DFT results

When monoclinic Mo$_2$WS$_2$Se$_4$ [Cm, No. 8] (+2.4% [010] uniaxial strain) is calculated with optB88-vdW, the energy difference ΔE with respect to the unstrained lattice is 5.851 meV atom⁻¹ and the uniaxial stress (tension positive) is 3.742 GPa.